Simulation summary

ωB97M-V//r2SCAN+rVV10 gives the reaction O-SiMe3* + O → O-SiMe2(CH2)* + OH (hydrogen abstraction by a radical; following O-H* + SiMe3(NMe2) → O-SiMe3* + HNMe2; the grafted Si is bonded to one O of the surface) on α-cristobalite SiO2(101) with 4.9 single silanols per nm² (1.63 nm² cell) (remark: not checked against measurements) an activation barrier (from the adsorbed state) of 0.31 eV, a transition-state energy (relative to the separated reactants) of 0.33 eV, a reverse barrier (from the adsorbed products) of 0.42 eV and an overall barrier (largest rise from any state to a later one, desorption included) of 0.33 eV.